DFT results

Within r²SCAN on HSE06 geometries, N on O's site next to Y on Zr's site in HfZrO4 (Pc) (polar orthorhombic phase, Hf and Zr in alternate (001) planes, charge +1, spin 1/2, on the O site with 2 Hf and 1 Zr at a mean 2.11 Å, about C1 symmetry, nucleus: O with 2 Hf at 2.06 to 2.24 Å, 1 Zr at 2.15 Å and 1 Y at 2.34 Å, 2.77 Å from the atom with the most spin) (remark: in a test radical the isotropic part was over 25% off the all-electron value) is found to have an isotropic ¹⁷O hyperfine coupling a of -3.35 MHz and an axial ¹⁷O hyperfine coupling b (A∥ = a + 2b) of -2.26 MHz.
Within DD-PBE0 on HSE06 geometries, a Ti–Zr defect pair (Ti_Hf–Zr_Hf) in monoclinic HfO2 (charge -2, spin 1, about C1 symmetry, nucleus: O with 3 Hf at 2.10 to 2.19 Å and 1 Ti at 2.25 Å, 2.25 Å from the atom with the most spin) is found to have an isotropic ¹⁷O hyperfine coupling a of 1.88 MHz, an axial ¹⁷O hyperfine coupling b (A∥ = a + 2b) of -0.92 MHz and a net spin on the atom (in its Voronoi cell) of 0.039 electrons.
Within r²SCAN on HSE06 geometries, an O–Ti defect pair (O_C–Ti_Si) in 4H-SiC (4H polytype, charge +1, spin 1/2, on the hexagonal site of C and the quasi-cubic site of Si, about Cs symmetry, nucleus: O with 3 Si at 1.90 to 1.92 Å and 1 Ti at 2.13 Å, part of the defect, 2.13 Å from the atom with the most spin) (remark: in a test radical the isotropic part was over 25% off the all-electron value) is found to have an isotropic ¹⁷O hyperfine coupling a of -7.85 MHz and an axial ¹⁷O hyperfine coupling b (A∥ = a + 2b) of -2.85 MHz.
A Ga–vacancy defect pair (Ga_Al–V_O) in alpha-Al2O3 (charge +1, spin 1/2, about C1 symmetry, nucleus: O with 3 Al at 1.84 to 1.97 Å and 1 Ga at 1.90 Å, 1.9 Å from the atom with the most spin) was studied in HSE06 (remark: this charge is never the stable one), where its isotropic ¹⁷O hyperfine coupling a equals -19.3 MHz, its axial ¹⁷O hyperfine coupling b (A∥ = a + 2b) equals -5.38 MHz, its quadrupole coupling eQVzz/h of ¹⁷O equals 2.94 MHz, its field-gradient asymmetry η equals 0.85, its net spin on the atom (in its Voronoi cell) equals 0.031 electrons and its net s spin on the atom (in its PAW sphere) equals 0.002 electrons.
Within r²SCAN on HSE06 geometries, Co on Ti's site in rutile TiO2 (P42/mnm) (charge 0, spin 1/2, about C1 symmetry, nucleus: O with 2 Ti at 1.87 to 2.07 Å and 1 Co at 1.89 Å, 1.89 Å from the atom with the most spin) (remark: a lower, rearranged state exists; in a test radical the isotropic part was over 25% off the all-electron value) is found to have an isotropic ¹⁷O hyperfine coupling a of -2.44 MHz and an axial ¹⁷O hyperfine coupling b (A∥ = a + 2b) of 5.60 MHz.
A F–Si defect pair (F_O–Si_Hf) in zircon-type HfSiO4 (charge +2, spin 1/2, about C1 symmetry, nucleus: O with 1 Si at 1.67 Å and 1 Hf at 2.15 Å, with the most spin) was studied in HSE06, where its isotropic ¹⁷O hyperfine coupling a equals -47.9 MHz, its axial ¹⁷O hyperfine coupling b (A∥ = a + 2b) equals -115 MHz, its quadrupole coupling eQVzz/h of ¹⁷O equals -12.6 MHz, its field-gradient asymmetry η equals 0.65, its net spin on the atom (in its Voronoi cell) equals 0.743 electrons and its net s spin on the atom (in its PAW sphere) equals 0.011 electrons.
An Ir dopant on a Ga site in monoclinic Ga2O3 (charge +1, spin 1/2, on the Ga site with 6 O at a mean 2.00 Å, about Cs symmetry, nucleus: O with 3 Ga at 1.91 to 2.14 Å and 1 Ir at 1.99 Å, 1.99 Å from the atom with the most spin) was studied in DD-PBE0 on HSE06 geometries, where its isotropic ¹⁷O hyperfine coupling a equals -1.03 MHz, its axial ¹⁷O hyperfine coupling b (A∥ = a + 2b) equals -5.84 MHz, its quadrupole coupling eQVzz/h of ¹⁷O equals 3.54 MHz and its net spin on the atom (in its Voronoi cell) equals 0.032 electrons.
Within PBEsol on HSE06 geometries, Ca on Zr's site next to F on O's site in monoclinic ZrO2 (P21/c) (charge 0, spin 1/2, on the O site with 3 Zr at a mean 2.09 Å, about C1 symmetry, nucleus: O with 1 O at 2.13 Å and 4 Zr at 2.22 to 2.35 Å, 2.13 Å from the atom with the most spin) (remark: this charge is never the stable one) is found to have an isotropic ¹⁷O hyperfine coupling a of -48.5 MHz, an axial ¹⁷O hyperfine coupling b (A∥ = a + 2b) of -55.2 MHz, a quadrupole coupling eQVzz/h of ¹⁷O of -5.40 MHz and a net spin on the atom (in its Voronoi cell) of 0.354 electrons.
A Hf–H defect pair (Hf_Ge–H_i) in hexagonal GeO2 (charge 0, spin 1/2, about C1 symmetry, nucleus: O with 1 Ge at 1.72 Å and 1 Hf at 1.93 Å, 3.38 Å from the atom with the most spin) was studied in r²SCAN on HSE06 geometries (remark: this charge is never the stable one; in a test radical the isotropic part was over 25% off the all-electron value), where its isotropic ¹⁷O hyperfine coupling a equals -22.9 MHz and its axial ¹⁷O hyperfine coupling b (A∥ = a + 2b) equals -1.30 MHz.
Within r²SCAN on HSE06 geometries, a Tc dopant on a Ti site in tetragonal TiSrO3 (No. 140) (charge -1, spin 1, about C2h symmetry, nucleus: O with 2 Ti at 1.92 to 1.98 Å and 3 Sr at 2.74 to 2.78 Å, 4.39 Å from the atom with the most spin, mean of 4 alike) (remark: some of the distortion may be the host's own; in a test radical the isotropic part was over 25% off the all-electron value) is found to have an isotropic ¹⁷O hyperfine coupling a of -0.64 MHz and an axial ¹⁷O hyperfine coupling b (A∥ = a + 2b) of -0.37 MHz.
Within r²SCAN on HSE06 geometries, a Fe dopant on an Y site in C-type Y2O3 (charge -2, spin 3/2, on the Y site with 6 O at a mean 2.28 Å, about C1 symmetry, nucleus: O with 4 Y at 2.22 to 2.29 Å, 3.72 Å from the atom with the most spin) (remark: in a test radical the isotropic part was over 25% off the all-electron value) is found to have an isotropic ¹⁷O hyperfine coupling a of 3.64 MHz and an axial ¹⁷O hyperfine coupling b (A∥ = a + 2b) of 0.65 MHz.
Within PBEsol on HSE06 geometries, an Os dopant on an In site in c-In2O3 (charge +2, spin 3/2, on the In site with 6 O at a mean 2.18 Å, about S6 symmetry, nucleus: O with 4 In at 2.10 to 2.26 Å, 4.05 Å from the atom with the most spin, mean of 6 alike) is found to have an isotropic ¹⁷O hyperfine coupling a of -3.86 MHz, an axial ¹⁷O hyperfine coupling b (A∥ = a + 2b) of -0.76 MHz, a quadrupole coupling eQVzz/h of ¹⁷O of -1.49 MHz and a net spin on the atom (in its Voronoi cell) of 0.029 electrons.
Within r²SCAN on HSE06 geometries, a Sn dopant on a Mg site in B1 MgO (charge +1, spin 1/2, about Oh symmetry, nucleus: O with 5 Mg at 2.07 to 2.16 Å and 1 Sn at 2.18 Å, 2.18 Å from the atom with the most spin, mean of 6 alike) (remark: this charge is never the stable one; in a test radical the isotropic part was over 25% off the all-electron value) is found to have an isotropic ¹⁷O hyperfine coupling a of -120 MHz and an axial ¹⁷O hyperfine coupling b (A∥ = a + 2b) of -13.9 MHz.
A B–F defect pair (B_Si–F_O) in sinoite (Si2N2O) (charge -1, spin 1/2, about C1 symmetry, nucleus: O with 2 Si at 1.61 to 1.63 Å, 4.08 Å from the atom with the most spin) was studied in PBEsol on HSE06 geometries (remark: this charge is never the stable one), where its isotropic ¹⁷O hyperfine coupling a equals -15.3 MHz, its axial ¹⁷O hyperfine coupling b (A∥ = a + 2b) equals -0.67 MHz, its quadrupole coupling eQVzz/h of ¹⁷O equals -5.04 MHz and its net spin on the atom (in its Voronoi cell) equals 0.007 electrons.